Simulation summary

Calculations on a Ga atom (bonded to 4 O; 3.99 Å from the defect) at an O vacancy (charge 0; the missing O was bonded to 2 Ga and 1 Zn; nearest metals Zn at 1.4 Å, Ga at 1.7 Å, Ga at 2.8 Å, Ga at 3.6 Å and In at 3.7 Å) in reduced-density amorphous InGaZnO4 (ρ = 5.24 g cm⁻³) with LAK on r²SCAN geometries (remark: such values missed their lab check; a learned potential made the glass) yield a quadrupole coupling C_Q of ⁷¹Ga of -12.1 MHz.